{"compound": "alpha-GaN", "system": "boron at the gallium position neighboring a vacant nitrogen site, charge +1, C3v symmetry, local vibrational mode: the highest of 5, 2-fold degenerate", "method": "DFT-r2SCAN", "fraction of the mode's kinetic energy localized on the defect's B atom": 0.67, "proportion of the vibrational mode's kinetic energy carried by an N neighbour 1.53 Å away from the B of the defect (greatest share of 3 such neighbours)": 0.10, "fractional contribution to the mode's kinetic energy from the 2nd largest contributor of 3 nitrogen atoms 1.53 Å from the defect's boron": 0.10, "KE(N)/KE(mode) for N at 1.53 Å from defect B (3rd highest ratio of 3 such atoms)": 0.08}